Computed values

1. gas-phase dissociative electron attachment e⁻ + InMe2(OSiMe3) → InMe2 + OSiMe3⁻: PBE0-D3(BJ)//ωB97X-D3(BJ) (remark: not checked against measurements) thermochemical threshold E_th(0 K) 1.29 eV